Crystal & Space group & Case & Functional & Remark & Result \\
\hline
interstitially incorporated O2 molecule in underdense amorphous InGaZnO4 (density 4.75 g cm⁻³) & - & void-adjacent site, q = 0 geometry: triplet O2, no metal bond on one O, d(O–Zn) = 2.45 Å for the other, EF = E_CBM, referenced to gas-phase O2 & HSE06 (relaxed in HSE06) & a learned potential made the glass; not checked against measurements, and a related check on crystals missed; without dispersion; one site in one model; includes a lasting rearrangement of the glass & formation energy (charge -1) -0.66 eV; formation energy (charge -2) -0.66 eV \\
the reaction CH2NH2* → CHNH2* + H* on Si/Ti-terminated C54-TiSi2(131) (axes a < b < c) & - & - & r²SCAN+rVV10//rev-vdW-DF2 & the same calculation in rev-vdW-DF2 missed its lab check & activation barrier from the adsorbed reactant 0.91 eV \\
gas-phase dissociation AlCl2(NEt2)⁻ → AlCl(NEt2)⁻ + Cl & - & - & ωB97M-V//ωB97X-D3(BJ) & not checked against measurements & dissociation energy at 0 K 3.93 eV \\
substitutional Sn at the Ru site 2.2 Å below the Ru/Si-terminated (110) surface of CsCl-type RuSi & - & - & rev-vdW-DF2 & metastable, as a structure with a displaced host atom lies over 1 eV lower & height of Sn above the clean surface's top atoms -1.97 Å; displacement of Sn from the lattice site 0.23 Å; distance from Sn to the nearest Ru 2.68 Å; distance from Sn to the nearest Si 2.69 Å; Bader charge of Sn 0.49 e; largest displacement of a host atom 0.55 Å \\
hydrogen interstitial near the heterointerface of an amorphous Hf0.5Zr0.5O2 film on amorphous SiO2 & - & distance to interface 1 = 4.5 Å, in a-Hf0.5Zr0.5O2, CN(O) = 1 at q = +2, CN(Hf) = 1 and CN(Zr) = 1 at q = -2 & DFT-HSE06 & one site in one model; its depth differs with its charge; this method missed its lab check; includes rebonding & mass-weighted displacement ΔQ between the charge states (+1/-1) 7.8 amu^½ Å \\
H interstitial in amorphous In-Zn-O (In:Zn = 2:1) & - & - & HSE06 (relaxed in HSE06) & a learned potential made the glass; not checked against measurements; the RPA puts such levels lower in energy; some of its traps are shallow in r2SCAN, and may ionise in a larger cell & standard deviation over samples of the transition level (+1/-1, between each charge's most stable site) 0.12 eV \\
bare NiSi(010), in the setting Pnma, whose b is the shortest axis & - & Cl atom (bonded to B) of intact adsorbed BCl3, coverage 0.89 per nm² & r²SCAN+rVV10 & the thin slab distorts; the surface is metastable, as it has a lower form; at best metastable, as a reacted form is lower & bond length Cl-B 1.79 Å; height above the adsorbate-free surface's top heavy atom 3.5 Å \\
bare (0001)-oriented Ru & - & band of the antisymmetric deformation of CH3 bonded to Si (mixed with the antisymmetric deformation of CH3 bonded to Ru and Si; 2 modes per cell) at the reacting site before the step Cl* + SiMe3* → SiMe3Cl (earlier: SiMe3Cl dissociates at its bond to Cl), simulation cell of 1.0 nm² & r²SCAN+rVV10 & not checked against measurements & infrared intensity (per cell, field normal to the surface) 0.1 km/mol \\
wurtzite AlN, 180° domain wall, (10-10) wall plane & - & (10-10) inversion domain boundary, IDB* structure, εxx = εyy = -3% with z ∥ c & r²SCAN+rVV10 & - & mean bond length of Al (inside a domain) 1.861 Å; mean bond length of Al (at the wall) 1.851 Å; mean bond length of Al (at the moving wall's transition state) 1.843 Å \\
H-passivated 2×1 Si(100) surface with each dimer atom capped by a single H & - & recoil ejection of SiH from the surface, kick 25° from the outward normal at a random open azimuth to the group SiH as a whole, which has 3 Si-Si bonds to the surface and whose Si lies 1.39 Å below the highest atom, 1.18 nm² cell at 0 K, one trajectory after a recoil of 9.44 eV & r²SCAN molecular dynamics & - & rise of the SiH (at 8.13 fs) 0.57 Å; rise of the SiH (at 15.65 fs) 1.03 Å; rise of the SiH (at 26.82 fs) 1.56 Å; rise of the SiH (at 39.85 fs) 2.02 Å; rise of the SiH (at 60.15 fs) 2.51 Å; rise of the SiH (at 88.4 fs) 3.00 Å \\
HfO2 & P42/nmc & O-site H (H_O) & DFT-HSE06 & this charge state isn't settled & distance from the H atom to its nearest neighbour, Hf (charge -5) 1.92 Å; displacement of the H atom from the lattice site (charge -5) 1.24 Å \\
CHCHC adsorbed on the Co/Si-terminated CoSi(100) surface & - & - & RPBE//rev-vdW-DF2 & the same calculation in rev-vdW-DF2 missed its lab check & formation energy (against CH4(g) and H2(g)) 4.70 eV \\
gas-phase reaction ZnCl(OMe) → ZnHCl + HCHO & - & - & transition-state theory on PBE0-D3(BJ) & not checked against measurements & log10 of the high-pressure rate constant in s⁻¹ (200 °C) -4.3; log10 of the high-pressure rate constant in s⁻¹ (300 °C) -1.2; log10 of the high-pressure rate constant in s⁻¹ (400 °C) 0.9 \\
S-adsorbed RuAl(110) (θ = 4.0 S/nm², initially adsorbate-free surface) & - & cell area 1.00 nm² & r²SCAN+rVV10 & r2SCAN+rVV10's magnetism here may be an artefact & mean Bader charge before the modification (surface Ru bonded to 1 S of the added atoms) -1.83 e; mean Bader charge after the modification (surface Ru bonded to 1 S of the added atoms) -1.50 e; mean length of the intact back bonds to Al before the modification (surface Ru bonded to 1 S of the added atoms) 2.577 Å; mean length of the intact back bonds to Al after the modification (surface Ru bonded to 1 S of the added atoms) 2.603 Å \\
gas-phase reaction [Ag(OH)]2 → 2 Ag(OH) & - & - & a collision-limit estimate on CCSD(T)//PBE0-D3(BJ) & not checked against measurements & log10 of an upper bound on the high-pressure rate constant in s⁻¹ (200 °C) -1.6; log10 of an upper bound on the high-pressure rate constant in s⁻¹ (300 °C) 1.7; log10 of an upper bound on the high-pressure rate constant in s⁻¹ (400 °C) 4.0 \\
O vacancy near the interface of SiO2 on polar GaN surfaces & - & 4.4 Å into amorphous SiO2 from interface 1 (Ga face, (0001), of GaN), site bonded to 2 Si & TASK & one site in one model; a metastable level in HSE06; a nearby site is lower; a lower state of another sort isn't counted; the same calculation in HSE06 missed its lab check & transition level above valence band of GaN (+1/0) 0.81 eV \\
free-standing (11-20)-cut membrane of corundum-structured Al2O3 (R-3c) comprising 8 cationic layers & - & indices defined for lattice constants 4.8, 4.8, 13.0 Å, nothing adsorbed & PBEsol on r²SCAN+rVV10 geometries & not checked against measurements & surface energy (mean of both faces) 2.15 J/m²; energy relative to the bulk α (corundum, R-3c) phase 298.9 meV per cation; magnitude of the difference between its faces' vacuum levels 0.00 eV \\
gaseous (di-sec-butylamino)silane (SiH3(NsBu2)) & - & C atom (bonded to 2 H and 2 C; one of 2 alike), molecule in isolation & RPBE ΔSCF on r²SCAN+rVV10 geometries & - & core-level C 1s binding energy (from the vacuum level, calibrated to one measured line) 290.21 eV; core-level C 1s binding-energy shift (relative to C bonded to 4 H in gaseous CH4) -0.63 eV \\
Zr3O & R-3c & cell and coordinates from the r²SCAN meta-GGA & LAK + Boltzmann transport with a constant relaxation time & the same calculation in r2SCAN missed its lab check on Hall coefficients for a constant mean free path; a component's sign depends on the scattering that is assumed; so anisotropic that a polycrystal's value can lie far from the mean & ordinary weak-field Hall coefficient at 295 K (negative if electron-like) (field along a) -9.59 ×10⁻¹⁰ m³/C; ordinary weak-field Hall coefficient at 295 K (negative if electron-like) (field along c) -12.0 ×10⁻¹⁰ m³/C; ordinary weak-field Hall coefficient at 295 K (negative if electron-like) (averaged over directions) -10.4 ×10⁻¹⁰ m³/C \\
the reaction Al(CH3CH(CH2)CH3)3(g) + Rh(CH2CHCH2)3(g) → RhAl(s) + 3 CH3C(CH2)CH3(g) + 3 CH2CCH2(g) + 3 H2(g) & - & - & ωB97M-V with measured sublimation enthalpies and rev-vdW-DF2's formation energy of the solid & this method missed its lab check & reaction enthalpy at 298 K 2.71 eV \\
cubic AlP & - & Al-site Cu (Cu_Al), [defect] = 1×10²⁰ cm⁻³, q = -2, ignoring scattering from mobile carriers & PBEsol (partly with r²SCAN force constants) + T-matrix and Boltzmann transport & the same calculation in r2SCAN missed its lab check on dopants that give free carriers; the defect's scattering is probably a little low & lattice thermal conductivity at 300 K (with only the defect's force-constant change) 66.7 W/(m K) \\
Hf0.5Zr0.5O2:Tb (Pca2₁, 12.5% cation-site substitution, 3.12% of O sites vacant for charge balance) & - & unstressed, disorder represented by a single Hf14Zr14Tb4O62 quasirandom cell & DFT-r2SCAN & not checked against measurements & mean optical permittivity 4.73 \\
the product complex of the gas-phase reaction HN(CH3)2 + Si(OCH3)(OSiH3)3 → Si(OH)(OSiH3)3 + N(CH3)3 & - & singlet; second reactant: a molecular model of a methoxy group; surface modeled: silica & ωB97X-D3(BJ) & - & C-N distance (bond that the reaction forms) 1.46 Å; C-N Mayer bond order (bond that the reaction forms) 0.98 \\
amorphous In-Ga-Zn oxide (In:Ga:Zn = 2:1:3) & - & Zn atom (bonded to 4 O; to 5 O without the defect; 3.13 Å from the defect) at interstitial H (charge -1; as H on metal; nearest metals Ga at 1.6 Å, Ga at 2.0 Å, Zn at 2.6 Å, Zn at 3.1 Å and In at 3.3 Å) & DFT-r2SCAN & not checked against measurements; a learned potential made the glass; usually not the lowest form at this charge; without the cell's charged background, about 0.2 eV higher per unit of positive charge; with the core hole its sign may differ & initial-state Zn 1s binding-energy shift (relative to its element's mean in the defect-free film) 0.27 eV; initial-state Zn 1s binding-energy shift (relative to the same atom without the defect) 0.18 eV \\
gas-phase dissociative electron attachment e⁻ + BCl2(NMe2) → BCl2 + NMe2⁻ & - & - & r²SCAN-D4//ωB97X-D3(BJ) & not checked against measurements & thermochemical threshold energy at 0 K 4.55 eV \\
nitrogen substituting for oxygen in amorphous indium gallium zinc oxide (In:Ga:Zn = 1:3:2) & - & O site, defect-free cell: d(O–Ga) = 1.79 Å, d(O–Zn) = 1.94, 2.10 Å, d(O–In) = 2.41 Å & HISS & a learned potential made the glass; not checked against measurements, and a related check on crystals missed; one site in one model & reaction energy of filling the O vacancy (negative if favourable) (from ½N2, charge 0 when empty and -1 when filled, Fermi level at the conduction band minimum) 0.53 eV; reaction energy of filling the O vacancy (negative if favourable) (from ½N2, charge +2 when empty and -1 when filled, Fermi level at the conduction band minimum) -1.80 eV \\
hydroxylated (0001) surface of wurtzite ZnO with 5.6 bridging OH groups per nm² & - & surface Zn atom (bonded to 3 O, and to N of the adsorbate; 1.2 Å below the adsorbate-free surface's top heavy atom) beside the adsorbed product of the step O-H* + Sn(NMe2)4 → O-Sn(NMe2)3* + HNMe2, adsorbate coverage of 0.92 per nm² & PBEsol ΔSCF on r²SCAN+rVV10 geometries & its lab check passed, but had no case like this; the slab has an unscreened polarization field; the slab's own field lowers the top's lines by roughly 0.2 eV against the substrate's; the product may have lower forms & core-level Zn 2p3/2 binding-energy shift (relative to the substrate's own line) 0.12 eV \\
SiClF3* dissociation to SiClF2* + F* on Si-terminated PtSi(011) (cell axes ordered b < a < c) & - & - & r²SCAN+rVV10//rev-vdW-DF2 & not checked against measurements & reaction energy (each species adsorbed separately) -1.34 eV \\
isolated neutral Ge–Os atom pair & - & head-on impact, CM-frame energies, lowest electronic state obtained & scalar-relativistic MP2 & not checked against measurements; lacks spin-orbit coupling, which matters here & distance of closest approach (at 1 eV) 1.730 Å; distance of closest approach (at 3 eV) 1.677 Å; distance of closest approach (at 10 eV) 1.554 Å; distance of closest approach (at 100 eV) 1.123 Å \\
initially clean Pt(111) after adsorption of 15.0 Br atoms per nm² & - & reaction HBr(g) → Br(surface) + 1/2 H2(g), cell area 0.80 nm² & r²SCAN+rVV10 & this method missed its lab check; a rebuilt layer, which a real surface needn't reach; r2SCAN+rVV10's magnetism here may be an artefact & mean reaction energy (from zero up to this coverage) -0.55 eV \\
a-SiO2 (4.1 Si-CH3/nm²) & - & O atom (in O2; bonded to O, and to C of the surface) of reacted O3 (split into CH3O (with CH3 from the slab, with no bond to the surface) and O2 (on C and Si)), adsorbate coverage of 0.69 per nm² & r²SCAN ΔSCF on r²SCAN+rVV10 geometries & its lab check passed, but had no case like this; one small patch, and a learned potential made the glass; other products may be lower; less sure, as electrons probably drifted into a level that the hole pulls down & core-level O 1s binding energy (from the vacuum level of the adsorbate-free surface, calibrated to one measured line) 538.68 eV; core-level O 1s binding-energy shift (relative to the substrate's own line) 1.34 eV; final-state (screening) part of the O 1s shift (relative to the substrate's own line) -0.22 eV \\
wurtzite Al0.67Sc0.33N with substitutional Ti (2.08% of cations) and substitutional C (2.08% of anions) & - & unstressed, disorder represented by a single Al31Sc16TiCN47 quasirandom cell & r²SCAN+rVV10 & this method missed its lab check & optical permittivity perpendicular to c 5.12; optical permittivity along c 5.36 \\